First-principles data

Q: What does r2SCAN give for a substitutional Ge impurity at the Al site (site 2 of 3) in monoclinic TiCu6Al6 (C2/m, No. 12) (sublattice concentration 1/12)?
A: The substitution energy is 0.8 eV.

Task: estimate the PBEsol result for a substitutional N impurity at the O site (site 4 of 8) in monoclinic Ca3LaTi4O12 (Pm, No. 6) (sublattice concentration 1/24).
Answer: substitution energy 3.1 eV

Q: What does MACE-MPA-0 (machine-learned potential) give for Ge substituting for In in ZnIn2 (Fm-3m) (1 in 16)?
A: The substitution energy is 0.3 eV.

Task: estimate the PET-OMat-S (machine-learned potential) result for a substitutional P impurity at the Se site (4-fold site) in orthorhombic CaY2Se4 (Imma, No. 74) (sublattice concentration 1/32).
Answer: substitution energy 2.4 eV

Task: estimate the r2SCAN+D4 result for a substitutional B impurity at the Zn site (site 2 of 2) in trigonal CdHg3Zn2S6 (P3m1, No. 156) (sublattice concentration 1/6) (remark: doubtful).
Answer: substitution energy 3.3 eV

Task: estimate the r2SCAN result for a substitutional Cu impurity at the Ag site in γ-CuTi-type TiAg (sublattice concentration 1/16).
Answer: substitution energy 0.2 eV

Task: estimate the r2SCAN result for a substitutional Hf impurity at the La site in tetragonal La2Pt3Ga4Al (P-4m2, No. 115) (sublattice concentration 1/8) (remark: doubtful).
Answer: substitution energy 1.9 eV

Q: What does LDA give for P substituting for Te (site 3 of 4) in MgCd5S2Te4 (P3m1) (1 in 12) (remark: doubtful: it includes the strain energy of another functional's geometry)?
A: The substitution energy is 0.9 eV.

Q: What does rVV10 give for a substitutional vanadium impurity at the Hf site in monoclinic hafnium trisulphide (P2_1/m, No. 11) (sublattice concentration 1/8)?
A: The substitution energy is 2.5 eV.

Task: estimate the LDA result for a substitutional S impurity at the P site (9-fold site) in trigonal TiIrP (P31m, No. 157) (sublattice concentration 1/9) (remark: doubtful: it includes the strain energy of another functional's geometry).
Answer: substitution energy 0.5 eV

Q: What does PET-OMat-S (machine-learned potential) give for Sn substituting for Ga in V3GaC2 (P63/mmc) (1 in 8)?
A: The substitution energy is 0.6 eV.

Task: estimate the r2SCAN result for a substitutional S impurity at the N site in orthorhombic Al4NPAs2 (Pmm2, No. 25) (sublattice concentration 1/4) (remark: doubtful).
Answer: substitution energy -0.5 eV

Task: estimate the r2SCAN result for a substitutional Zn impurity at the Pd site (site 1 of 4) in tetragonal YNb2Pd9 (I4/mmm, No. 139) (sublattice concentration 1/18).
Answer: substitution energy 0.8 eV

Q: What does r2SCAN give for a substitutional Pb impurity at the In site in hexagonal Hf6FeIn2 (P-62m, No. 189) (sublattice concentration 1/6) (remark: doubtful)?
A: The substitution energy is 0.0 eV.

Task: estimate the HSE06 result for a substitutional Pd impurity at the Au site in orthorhombic NaAuGe (Imm2, No. 44) (sublattice concentration 1/8).
Answer: substitution energy -0.2 eV

Task: estimate the PBEsol+D3 result for a substitutional Cd impurity at the Ga site (next to 1 As and 3 P) in hexagonal Ga3P2As (P6_3mc, No. 186) (sublattice concentration 1/24) (remark: doubtful: it includes the strain energy of another functional's geometry).
Answer: substitution energy 1.1 eV